DFT results

Compound & Case & Theory & Shortest interfacial I–Mo bond, adsorbate I to surface Mo [Å] & Adsorbate I–H bond length [Å] \\
\hline
adsorbed HI on Mo(110) with preadsorbed C6H6 at 1.7 per nm² & 1.75 nm² cell & rev-vdW-DF2 & 2.80 & 1.81 \\